Simulation summary

crystal & space group & method & result \\
\hline
Li3FeF6 & Pna21 & r2SCAN+U & single-axis rms displacement u$_{rms}$ (Li, 298 K) 0.127 Å; single-axis rms displacement u$_{rms}$ (Fe, 298 K) 0.083 Å; single-axis rms displacement u$_{rms}$ (F, 298 K) 0.109 Å \\
RbAu$_3$S$_2$ & P$\bar{3}$m1, no. 164 & r2SCAN+rVV10 & single-axis rms displacement u$_{rms}$ (Rb, 298 K) 0.198 Å; single-axis rms displacement u$_{rms}$ (Au, 298 K) 0.170 Å; single-axis rms displacement u$_{rms}$ (S, 298 K) 0.173 Å \\
Sm3MnAlS7 & P63 & r²SCAN & single-axis rms displacement u$_{rms}$ (Sm, 298 K) 0.090 Å; single-axis rms displacement u$_{rms}$ (Mn, 298 K) 0.099 Å; single-axis rms displacement u$_{rms}$ (Al, 298 K) 0.088 Å; single-axis rms displacement u$_{rms}$ (S, 298 K) 0.090 Å \\
LiBaAs & P-6m2 & r2SCAN+rVV10 & single-axis rms displacement u$_{rms}$ (Li, 298 K) 0.126 Å; single-axis rms displacement u$_{rms}$ (Ba, 298 K) 0.105 Å; single-axis rms displacement u$_{rms}$ (As, 298 K) 0.104 Å \\
GaMoF$_6$ & R$\bar{3}$, no. 148 & r2SCAN+U & single-axis rms displacement u$_{rms}$ (Ga, 298 K) 0.075 Å; single-axis rms displacement u$_{rms}$ (Mo, 298 K) 0.072 Å; single-axis rms displacement u$_{rms}$ (F, 298 K) 0.105 Å \\
Cr$_2$TiTe$_4$ & C2/m, no. 12 & r2SCAN+rVV10 & single-axis rms displacement u$_{rms}$ (Cr, 298 K) 0.089 Å; single-axis rms displacement u$_{rms}$ (Ti, 298 K) 0.089 Å; single-axis rms displacement u$_{rms}$ (Te, 298 K) 0.088 Å \\
orthorhombic sulfate of potash & - & r²SCAN & single-axis rms displacement u$_{rms}$ (K, 298 K) 0.133 Å; single-axis rms displacement u$_{rms}$ (S, 298 K) 0.103 Å; single-axis rms displacement u$_{rms}$ (O, 298 K) 0.148 Å \\
U(PO$_4$)Cl & Cmcm, no. 63 & r2SCAN+U & single-axis rms displacement u$_{rms}$ (U, 298 K) 0.073 Å; single-axis rms displacement u$_{rms}$ (P, 298 K) 0.075 Å; single-axis rms displacement u$_{rms}$ (O, 298 K) 0.105 Å; single-axis rms displacement u$_{rms}$ (Cl, 298 K) 0.134 Å \\
CrGeNbO$_6$ & P4$_2$nm, no. 102 & r2SCAN+U & single-axis rms displacement u$_{rms}$ (Cr, 298 K) 0.053 Å; single-axis rms displacement u$_{rms}$ (Ge, 298 K) 0.056 Å; single-axis rms displacement u$_{rms}$ (Nb, 298 K) 0.057 Å; single-axis rms displacement u$_{rms}$ (O, 298 K) 0.068 Å \\
YIr$_3$B$_2$ & P6/mmm, no. 191 & r²SCAN & single-axis rms displacement u$_{rms}$ (Y, 298 K) 0.082 Å; single-axis rms displacement u$_{rms}$ (Ir, 298 K) 0.072 Å; single-axis rms displacement u$_{rms}$ (B, 298 K) 0.085 Å \\
Tb$_2$Co(SO$_4$)$_2$(TeO$_3$)$_2$ & P$\bar{1}$, no. 2 & r2SCAN+U & single-axis rms displacement u$_{rms}$ (Tb, 298 K) 0.080 Å; single-axis rms displacement u$_{rms}$ (Co, 298 K) 0.083 Å; single-axis rms displacement u$_{rms}$ (Te, 298 K) 0.084 Å; single-axis rms displacement u$_{rms}$ (S, 298 K) 0.084 Å; single-axis rms displacement u$_{rms}$ (O, 298 K) 0.109 Å \\
CH$_5$ClNO$_3$PZn & P2$_1$/c, no. 14 & r2SCAN+rVV10 & single-axis rms displacement u$_{rms}$ (N, 298 K) 0.140 Å; single-axis rms displacement u$_{rms}$ (H, 298 K) 0.206 Å; single-axis rms displacement u$_{rms}$ (Zn, 298 K) 0.122 Å; single-axis rms displacement u$_{rms}$ (C, 298 K) 0.127 Å; single-axis rms displacement u$_{rms}$ (P, 298 K) 0.108 Å; single-axis rms displacement u$_{rms}$ (O, 298 K) 0.140 Å \\
double perovskite Dy$_2$NiMnO$_6$ & - & r2SCAN+U & single-axis rms displacement u$_{rms}$ (Dy, 298 K) 0.064 Å; single-axis rms displacement u$_{rms}$ (Ni, 298 K) 0.060 Å; single-axis rms displacement u$_{rms}$ (Mn, 298 K) 0.053 Å; single-axis rms displacement u$_{rms}$ (O, 298 K) 0.072 Å \\
MgCr$_2$SnSe$_6$ & R3, no. 146 & r²SCAN & single-axis rms displacement u$_{rms}$ (Mg, 298 K) 0.108 Å; single-axis rms displacement u$_{rms}$ (Cr, 298 K) 0.082 Å; single-axis rms displacement u$_{rms}$ (Sn, 298 K) 0.089 Å; single-axis rms displacement u$_{rms}$ (Se, 298 K) 0.088 Å \\
BiB3O6 & Pca21 & r²SCAN & single-axis rms displacement u$_{rms}$ (Bi, 298 K) 0.074 Å; single-axis rms displacement u$_{rms}$ (B, 298 K) 0.060 Å; single-axis rms displacement u$_{rms}$ (O, 298 K) 0.066 Å \\
BaTiTeO6 & P-31c & r²SCAN & single-axis rms displacement u$_{rms}$ (Ba, 298 K) 0.099 Å; single-axis rms displacement u$_{rms}$ (Ti, 298 K) 0.085 Å; single-axis rms displacement u$_{rms}$ (Te, 298 K) 0.073 Å; single-axis rms displacement u$_{rms}$ (O, 298 K) 0.098 Å \\
AsPO$_5$ & P2$_1$2$_1$2$_1$, no. 19 & r²SCAN & single-axis rms displacement u$_{rms}$ (As, 298 K) 0.054 Å; single-axis rms displacement u$_{rms}$ (P, 298 K) 0.057 Å; single-axis rms displacement u$_{rms}$ (O, 298 K) 0.077 Å \\
calcium nitride bromide & R$\bar{3}$m, no. 166 & r²SCAN & single-axis rms displacement u$_{rms}$ (Ca, 298 K) 0.085 Å; single-axis rms displacement u$_{rms}$ (N, 298 K) 0.087 Å; single-axis rms displacement u$_{rms}$ (Br, 298 K) 0.098 Å \\
NaSnN & P6$_3$mc, no. 186 & r2SCAN+rVV10 & single-axis rms displacement u$_{rms}$ (Na, 298 K) 0.114 Å; single-axis rms displacement u$_{rms}$ (Sn, 298 K) 0.079 Å; single-axis rms displacement u$_{rms}$ (N, 298 K) 0.087 Å \\
Ge$_5$F$_{12}$ & P2$_1$/c, no. 14 & r2SCAN+rVV10 & single-axis rms displacement u$_{rms}$ (Ge, 298 K) 0.133 Å; single-axis rms displacement u$_{rms}$ (F, 298 K) 0.152 Å \\
BiTiSbO$_6$ & P$\bar{3}$1c, no. 163 & r²SCAN & single-axis rms displacement u$_{rms}$ (Bi, 298 K) 0.090 Å; single-axis rms displacement u$_{rms}$ (Ti, 298 K) 0.077 Å; single-axis rms displacement u$_{rms}$ (Sb, 298 K) 0.064 Å; single-axis rms displacement u$_{rms}$ (O, 298 K) 0.085 Å \\
BeCdSn$_2$As$_4$ & I$\bar{4}$, no. 82 & r2SCAN+rVV10 & single-axis rms displacement u$_{rms}$ (Be, 298 K) 0.110 Å; single-axis rms displacement u$_{rms}$ (Cd, 298 K) 0.117 Å; single-axis rms displacement u$_{rms}$ (Sn, 298 K) 0.098 Å; single-axis rms displacement u$_{rms}$ (As, 298 K) 0.097 Å \\
Li3Gd(BO3)2 & P21/c & r²SCAN & single-axis rms displacement u$_{rms}$ (Li, 298 K) 0.108 Å; single-axis rms displacement u$_{rms}$ (Gd, 298 K) 0.071 Å; single-axis rms displacement u$_{rms}$ (B, 298 K) 0.078 Å; single-axis rms displacement u$_{rms}$ (O, 298 K) 0.089 Å \\
ScHf6N8 & Fm-3m & r²SCAN & single-axis rms displacement u$_{rms}$ (Sc, 298 K) 0.050 Å; single-axis rms displacement u$_{rms}$ (Hf, 298 K) 0.054 Å; single-axis rms displacement u$_{rms}$ (N, 298 K) 0.059 Å \\
NiAs-type MgTe & P63/mmc & r2SCAN+rVV10 & single-axis rms displacement u$_{rms}$ (Mg, 298 K) 0.123 Å; single-axis rms displacement u$_{rms}$ (Te, 298 K) 0.098 Å \\
LaAuOS & Cmme & r²SCAN & single-axis rms displacement u$_{rms}$ (La, 298 K) 0.079 Å; single-axis rms displacement u$_{rms}$ (Au, 298 K) 0.106 Å; single-axis rms displacement u$_{rms}$ (O, 298 K) 0.087 Å; single-axis rms displacement u$_{rms}$ (S, 298 K) 0.104 Å \\
ordered Mg$_{0.25}$Zn$_{0.75}$S & P$\bar{4}$3m, no. 215 & r²SCAN & single-axis rms displacement u$_{rms}$ (Mg, 298 K) 0.105 Å; single-axis rms displacement u$_{rms}$ (Zn, 298 K) 0.105 Å; single-axis rms displacement u$_{rms}$ (S, 298 K) 0.094 Å \\
La$_2$Si$_3$O$_9$ & P6$_3$/m, no. 176 & r²SCAN & single-axis rms displacement u$_{rms}$ (La, 298 K) 0.089 Å; single-axis rms displacement u$_{rms}$ (Si, 298 K) 0.077 Å; single-axis rms displacement u$_{rms}$ (O, 298 K) 0.104 Å \\
NiMnTi2O6 & R3 & r2SCAN+U & single-axis rms displacement u$_{rms}$ (Ni, 298 K) 0.067 Å; single-axis rms displacement u$_{rms}$ (Mn, 298 K) 0.074 Å; single-axis rms displacement u$_{rms}$ (Ti, 298 K) 0.063 Å; single-axis rms displacement u$_{rms}$ (O, 298 K) 0.073 Å \\
MgGa$_2$Te$_4$ & I$\bar{4}$, no. 82 & r2SCAN+rVV10 & single-axis rms displacement u$_{rms}$ (Mg, 298 K) 0.132 Å; single-axis rms displacement u$_{rms}$ (Ga, 298 K) 0.120 Å; single-axis rms displacement u$_{rms}$ (Te, 298 K) 0.118 Å \\
Li$_2$B$_2$O$_4$(OH)$_4$ & P2$_1$/c, no. 14 & r2SCAN+rVV10 & single-axis rms displacement u$_{rms}$ (Li, 298 K) 0.123 Å; single-axis rms displacement u$_{rms}$ (H, 298 K) 0.159 Å; single-axis rms displacement u$_{rms}$ (B, 298 K) 0.091 Å; single-axis rms displacement u$_{rms}$ (O, 298 K) 0.102 Å \\
Ba$_3$CaRu$_2$O$_9$ & P$\bar{3}$m1, no. 164 & r²SCAN & single-axis rms displacement u$_{rms}$ (Ba, 298 K) 0.081 Å; single-axis rms displacement u$_{rms}$ (Ca, 298 K) 0.065 Å; single-axis rms displacement u$_{rms}$ (Ru, 298 K) 0.054 Å; single-axis rms displacement u$_{rms}$ (O, 298 K) 0.089 Å \\